orthorhombic TaTi3Si2Ge2 (space group Pmmm, no. 47) by PET-MAD-S 1.6 (machine-learned potential) -> mean atomic volume 15.4 Å³ per atom